Calculated properties

gallium phosphide, Pd substitutional on Ga (Pd$_{Ga}$), charge-state-specific ground-state geometry
functional: DD-r2SCAN
remark: the spin is unsure; not checked against measurements
(-/2-) charge transition level above the VBM: 1.48 eV
pressure coefficient of the (-1/-2) charge transition level with respect to the valence band edge: 4 meV/GPa
shift per unit pressure of the (-1/-2) trap depth measured from the conduction band edge, E$_C$ − E$_T$: -22 meV/GPa

HZO (Pc), Sc–W complex (Sc$_{Hf}$–W$_{Hf}$), polar orthorhombic phase, Hf and Zr in alternate (001) planes, charge 0, spin 1/2, about C1 symmetry, nucleus: O with 1 W at 1.94 Å, 1 Hf at 2.23 Å and 1 Zr at 2.23 Å, 1.94 Å from the atom with the most spin
functional: HSE
isotropic ¹⁷O HFCC: 0.01 MHz
¹⁷O anisotropic HFCC A$_{aniso}$ (A∥ = A$_{iso}$ + 2A_aniso): -9.13 MHz
electric quadrupole interaction constant eQV_zz/h of O-17: 3.97 MHz
quadrupole asymmetry parameter: 0.28
integrated spin magnetization in the atom's Voronoi volume: 0.059 electrons
l = 1 component of the spin population in the atom's PAW sphere: 0.025 electrons

a-InZnO (In:Zn = 1:3), Zn atom (bonded to 4 O; 2.48 Å from the defect) at an O vacancy (charge +2; the missing O was bonded to 1 In and 3 Zn; nearest metals Zn at 2.3 Å, Zn at 2.3 Å, Zn at 2.5 Å, In at 2.5 Å and Zn at 3.1 Å)
functional: r²SCAN
remark: such values missed their lab check; a learned potential made the glass; includes a lasting rearrangement of the glass
zinc-67 quadrupolar coupling C_Q: 39.1 MHz
η (EFG): 0.15

AuAl2 (Fm-3m), free-standing 0.96 nm diameter [100] nanowire, 24 atoms per repeat, as Al16Au8
functional: RPBE on rescaled r2SCAN geometries
remark: not checked against measurements
formation energy per atom relative to the parent bulk crystal at 0 K: 0.550 eV per atom
(E − E$_{bulk}$)/A at 0 K (A the nominal surface area): 1.14 J/m2

bare (111)-oriented nickel surface, ordered monolayer of the thiol C12H10S (R-SH → RS* + ½ H2, R = biphenyl-4-yl), 4.81 molecules/nm², 2 per cell
functional: rev-vdW-DF2
remark: this kind of calculation missed its lab check; such changes were mostly too negative
change in work function after coating (Δφ): -2.03 eV

wurtzite GaN (P63mc), O on N's site next to a vacancy of Ga, net spin 1 μB at charge +1 and 2 μB at charge 0
functional: HISS
remark: the spin is unsure; may be a broken-symmetry spin state; this method missed its lab check
(+/0) charge transition level above the VBM: 1.35 eV
(+/0) charge transition level below the CBM: 2.71 eV

amorphous In-Ga-Zn-O (In:Ga:Zn = 1:3:2), Ga atom (bonded to 4 O; 2.86 Å from the defect) at an O vacancy holding one H (charge +1; as H on metal; the missing O was bonded to 2 Ga and 1 Zn; nearest metals Ga at 1.8 Å, Ga at 1.9 Å, Zn at 2.2 Å, Ga at 2.9 Å and Zn at 3.4 Å)
functional: r²SCAN
remark: not checked against measurements; a learned potential made the glass; without the cell's charged background, about 0.2 eV higher per unit of positive charge; with the core hole its sign may differ
initial-state chemical shift of the Ga 1s binding energy from its mean in the defect-free film: 0.06 eV
Ga 1s binding energy shift without final-state effects, relative to the same atom in the absence of the defect: 0.14 eV

Mo(110) with no preadsorbed species, band of the in-plane vibration of H bonded to three Mo (mixed with the up-and-down vibration of H bonded to three Mo; 2 modes per cell) at the reacting site before the step Me* + H* → CH4 (earlier: CH4 dissociates at a bond to H), in-plane cell area of 1.1 nm²
functional: GGA-PBEsol
remark: such values missed their lab check in r2SCAN+rVV10
harmonic band position averaged over modes with intensities as weights: 867 cm-1

a-InGaO (In:Ga = 1:5), Ga atom (bonded to 4 O; 3.84 Å from the defect) at interstitial H (charge +1; as a hydroxyl; nearest metals Ga at 2.3 Å, Ga at 2.5 Å, Ga at 2.7 Å, In at 2.9 Å and In at 3.1 Å)
functional: r²SCAN
remark: such values missed their lab check; a learned potential made the glass
gallium-71 quadrupolar coupling C_Q: 17.6 MHz
η (EFG): 0.60

otherwise clean silicon(001)-2×1 with one antimony atom in the nearest like top site not bonded to the site, reaction Cl* + H* → HCl(g) (recombinative desorption) at neighbouring atoms of two dimers in one row (Si-Cl and Si-H), A = 2.36 nm² per surface cell
functional: rev-vdW-DF2//r2SCAN+rVV10
remark: not checked against measurements
E$_{rxn}$ to fully separated products: 2.44 eV

alpha-quartz germania (P3$_1$21), Hf–Si complex (Hf$_{Ge}$–Si$_{Ge}$), charge +1, spin 1/2, about C1 symmetry, nucleus: Si with 4 O at 1.59 to 1.69 Å, part of the defect, 1.69 Å from the atom with the most spin
functional: r2SCAN on HSE06 geometries
remark: HSE06, which gave the structure, may spread the hole too far; the isotropic part lacks core polarization
²⁹Si isotropic hf coupling (A$_{xx}$ + A$_{yy}$ + A$_{zz}$)/3: 26.0 MHz
anisotropic ²⁹Si hyperfine constant b (A∥ = a + 2b): 0.46 MHz

gas-phase oxidative addition of HBr to Rh(acac) to give RhH(acac)Br, acac: acetylacetonate
functional: CCSD(T)//ωB97X-D3(BJ)
remark: the same calculation in ωB97M-V missed its lab check on transition metals' reaction enthalpies; a ground state's spin is unsure
ΔH$_{rxn}$ at 298 K: -193.7 kJ mol⁻¹